DFT results

PbMn$_2$Br$_6$ (C2/m), two-dimensional crystal, number of layers: 1 | r2SCAN+rVV10 (remark: doubtful: the k-points may have missed a band edge, or a crossing of bands) | CBM effective mass: 1.49 m_e
VSe2 (P-6m2), sheet, 4 layers | r2SCAN+rVV10 | magnetization M: 0.33 μB/atom